Calculated properties

| Compound | Case | Functional | Remark | Result |
|---|---|---|---|---|
| reaction Ir(EtCp)(CO)2* → Ir(EtCp)(CO)* + CO* on Ir(111) | - | harmonic transition-state theory on RPBE//rev-vdW-DF2 | an adsorbate's ring lies on the surface, and has nearly left its metal | decadic logarithm of the forward rate coefficient in s⁻¹ at 200 °C 13.0; decadic logarithm of the forward rate coefficient in s⁻¹ at 300 °C 13.1; decadic logarithm of the forward rate coefficient in s⁻¹ at 400 °C 13.1 |
| the reaction MoO2Br2* → MoO2Br* + Br* on Mo(321) precovered with 5.4 Al per nm² | 1.11 nm² cell | harmonic transition-state theory on RPBE//rev-vdW-DF2 | it may split as it lands; may be too fast, as any rise to the separated fragments isn't counted | decadic logarithm of the forward rate coefficient in s⁻¹ at 200 °C 8.1; decadic logarithm of the forward rate coefficient in s⁻¹ at 300 °C 8.9; decadic logarithm of the forward rate coefficient in s⁻¹ at 400 °C 9.5 |
| elementary step Ru(dmbd)(CO)3* → Ru(CH3C(CH2)C(CH2)CH2)(CO)3* + H* on NH-precovered Ru(10-15) (5.9 NH/nm²) | 1.69 nm² cell, dmbd: 2,3-dimethylbutadiene | harmonic transition-state theory on RPBE//rev-vdW-DF2 | the layer rearranges into a higher form than its reference, and a lower one may exist; an adsorbed state may be short-lived; the barrier may be far too high, as the path may not begin at the reactant's lowest pose; the search may have missed a lower arrangement of the layer; may be too fast, as any rise to the separated fragments isn't counted; further bonds break past the saddle | decadic logarithm of the forward rate coefficient in s⁻¹ at 200 °C 8.5; decadic logarithm of the forward rate coefficient in s⁻¹ at 300 °C 9.2; decadic logarithm of the forward rate coefficient in s⁻¹ at 400 °C 9.7 |
| CH3CH2CH3* → CH3CH2CH2* + H* on Rh(100) | - | harmonic transition-state theory on optB88-vdW//rev-vdW-DF2 | the same calculation in rev-vdW-DF2 missed its lab check on barriers | decadic logarithm of the forward rate coefficient in s⁻¹ at 200 °C 7.5; decadic logarithm of the forward rate coefficient in s⁻¹ at 300 °C 8.3; decadic logarithm of the forward rate coefficient in s⁻¹ at 400 °C 8.9; lg(k_rev/s⁻¹) at 300 °C, site-normalised, unit coverages 8.4; log10 of the reactive uptake coefficient per gas-surface collision at T = 300 °C -2.4 |